Computed values

1. In2GaP2Sb (space group I-4m2), (100) surface, 6.3 Å film: HSE ionisation energy 4.87 eV
2. Sn2Ag2Ba (space group I4/mmm), calcium-for-barium substitution (Ca_Ba), 1 in 5: r²SCAN substitutional energy 0.79 eV
3. Sn4FeMn (space group I422): HSE (remark: doubtful: it includes the strain energy of another functional's geometry) ΔHf 0.15 eV per atom
4. Ni2Ti6N (space group C2/m), (1 0 0)-oriented surface, 15.1 Å film: HISS electron work function 4.78 eV
5. Pt8Ag (space group P-31m), (0001) surface, 13.6 Å film: HSE calculated band gap 0.00 eV
6. AgRbS3 (space group C2/c), (0 0 1)-oriented surface, 3.5 Å film: HISS EA 2.14 eV
7. PtRh2Fe (space group P4/mmm), neutral rhodium vacancy (V_Rh), 32-atom cell, from the pure elements: SevenNet-0 (machine-learned potential) E_f 1.43 eV
8. TaZr2Ge2 (space group P4/mbm), (1 0 0)-oriented surface, 10.4 Å film: r²SCAN electron work function 3.79 eV
9. AlGaPdLa (space group R3m), germanium-for-gallium substitution (Ge_Ga), 1 in 8: r²SCAN substitutional energy -0.32 eV
10. Ni3Si2Ge2 (space group Cm): PET-OMat-S (machine-learned potential) cell volume per atom 13.9 Å³ per atom
11. ZrMnSrN3, (110)-oriented film, about 9 Å thick (on the ordered crystal's own axes), with Ca for the outermost Sr: r²SCAN (remark: doubtful) ionisation energy 3.27 eV
12. In2CaGe2 (space group P-3m1), (11-20)-oriented surface, 4.4 Å film: HSE ionisation energy 4.51 eV